Simulation summary

## reaction Al(EtCp)(CH3)2* → Al(CH3)2* + (EtCp)* on Al-terminated NiAl(100)
optB88-vdW//rev-vdW-DF2 results
remark: this method puts whole depositions too far uphill; an adsorbate's ring lies on the surface, and has nearly left its metal
reaction energy for separately adsorbed reactants and products: -0.57 eV

## bilayer of WSiGeN4 (N-Si-N-W-N-Ge-N from the bottom) on WSiGeN4 (N-Ge-N-W-N-Si-N from the bottom) sliding from AbBcBbA BaAcAaB to AbBcBbA CbBaBbC stacking, sites lettered from the bottom, anions in capitals
r2SCAN+rVV10 results
remark: not checked against measurements
peak interlayer shear stress (out of AbBcBbA BaAcAaB stacking): 1368 MPa

## diffusion of Ag along the coincidence interface between Rh(111) and Ti-terminated TiN(111), matched at 16:13 surface cells, rotated by 13.9°, TiN strained by -0.4% and -0.4%
DFT (PBEsol) results
remark: the same calculation in r2SCAN missed its lab check; an idealized interface; metastable, as the host can rebuild around the defect
relative energy of the substitutional Ag–vacancy pair on Rh sites, referenced to the most stable Ag state there: 1.38 eV

## monoclinic Ga2O3, Rh(Ga), charge +1, spin 1/2, on the Ga site with 6 O at a mean 2.00 Å, about Cs symmetry, nucleus: Ga with 6 O at 1.92 to 2.13 Å, 3.12 Å from the atom with the most spin, mean of 2 alike
hybrid DFT (HSE06) results
nuclear quadrupole coupling constant (NQCC) of gallium-69: 10.9 MHz
EFG asymmetry parameter η: 0.62
spin density integrated over the atom's Voronoi cell: 0.001 electrons
PAW-sphere s spin population of the atom: 0.001 electrons
PAW-sphere p spin population of the atom: 0.001 electrons

## Y solute atom at a CSL interface of Cu(111) and Ru(0001), one solute atom per 0.72 nm², matched at 13:12 surface cells, rotated by 16.1°, Ru strained by -2.7% and -2.7%
DFT (r2SCAN) results
remark: not checked against measurements; an idealized interface, with no sites tried inside the Ru
impurity segregation energy from substitutional solution in bulk copper, energetically most favourable site (negative if bound): -0.87 eV

## amorphous ternary oxide containing indium and gallium in a mole ratio of 3 to 1, O atom (bonded to 4 In; 3.66 Å from the defect) at an O vacancy holding two H (charge +2; as one H on metal and a hydroxyl; the missing O was bonded to 3 In and 1 Ga; nearest metals In at 2.1 Å, Ga at 2.2 Å, In at 2.2 Å, In at 2.5 Å and In at 3.4 Å)
DFT (r2SCAN) results
remark: not checked against measurements; a learned potential made the glass; without the cell's charged background, about 0.2 eV higher per unit of positive charge; with the core hole its sign may differ
initial-state O 1s binding energy relative to the average for oxygen in the defect-free film: 0.05 eV
initial-state O 1s core-level binding energy shift relative to the same atom in the defect-free structure: 0.14 eV

## gaseous NbO2, name: niobium dioxide
ωB97M-V//ωB97X-D3(BJ) results
remark: spin-contaminated
adiabatic electron affinity: 1.76 eV

## (2×1)-reconstructed Si(100) surface with each dimer atom capped by one H, surface Si atom (bonded to 3 Si, and to Mn of the adsorbate; 0.1 Å above the adsorbate-free surface's top heavy atom) beside the adsorbed product of the step Si-H* + MnCp2 → Si-Mn(C5H5)* + CpH, coverage 0.85 per nm²
PBEsol ΔSCF on r2SCAN+rVV10 geometries results
remark: its lab check passed, but had no case like this; the product may have lower forms
E_B(Si 2p3/2) (adsorbate-free surface E_vac = 0, calibrated to one experimental line): 103.73 eV
Si 2p3/2 binding energy shift relative to the substrate peak: -0.26 eV

## Al3 Ni2 (space group P-3m1, #164), W diffusion by exchange with a vacancy, on Al's site, paired with a vacancy of Al
RPBE on r2SCAN geometries results
remark: not checked against measurements
impurity–vacancy binding energy (positive if attractive): 0.08 eV

## SnO2(110) (rutile, fluorinated, F coverage 9.3 nm⁻²), reaction Sn(CH3)3* + F* → Sn vacancy + SnF(CH3)3(g) at a top Sn atom (originally bonded to 5 O and 1 F), 1.29 nm² cell
r2SCAN+rVV10 results
remark: not checked against measurements; a state may be metastable; sensitive to the slab's thickness
desorption energy (E_des) of the etch product: 2.44 eV

## zinc-blende GaAs (space group F-43m), Be on Ga's site next to Se on As's site, charge 0, C3v symmetry, atom: the defect's Be, with 3 As and 1 Se as neighbours
DFT (r2SCAN) results
largest principal self-force constant with all other atoms frozen: 7.40 eV/Å²
intermediate principal value of the onsite force-constant tensor Φ_ii (all other atoms clamped): 7.38 eV/Å²
on-site force constant along the softest direction (all other atoms fixed): 4.21 eV/Å²

## ZrN(100) slab, initially bare, with Cl surface coverage of 1.2 atoms per square nanometre, 0.84 nm² cell
rev-vdW-DF2//r2SCAN+rVV10 results
surface work function: 3.82 eV
ΔWF vs. unmodified surface: 1.09 eV